Calculated properties

C1 Te2 (Pbcn) / HSE06+D3 / calculated band gap 1.59 eV
NbMoS4 (R3m), +4.5% shear strain between [11-20] and [1-100] / HISS / density of states within about 0.2 eV of the Fermi level 0.356 states/eV per atom